Simulation summary

Compound, System, Functional, Remark, Bader charge on the reacting Ni atom in the transition state [e]
α-cristobalite SiO2(101) surface with a single-silanol density of 4.9 nm⁻², "reaction O-H* + Ni(iPr-amd)2 → O-Ni(iPr-amd)* + HiPr-amd (first ligand exchange; iPr-amd = N,N'-diisopropylacetamidinato), surface supercell of 1.63 nm²", r2SCAN+rVV10, the saddle covers only part of the step, 0.94